Calculated properties

[BEEF-vdW on rev-vdW-DF2 geometries] bare RuAl(110), ordered monolayer of the carboxylic acid C13H26O2 (R-COOH → RCOO* + ½ H2, R = dodecyl) (remark: this kind of calculation missed its lab check; r2SCAN+rVV10's magnetism here may be an artefact): most stable coverage by energy per molecule (among 3.19, 3.99 and 5.32) = 3.99 molecules/nm²